ScSbO4 in Cmmm
functional: DFT-PBEsol
static dielectric constant ε0: 15

CdBeSe2 in I-42d
functional: evGW0@r2SCAN
theoretical bandgap energy: 3.2 eV